formula & symmetry & theory & softest optical mode frequency at q = 0 (negative if unstable) [cm⁻¹] \\
\hline
AgCu & P3m1, #156 & EAM (force field) & 58.13 \\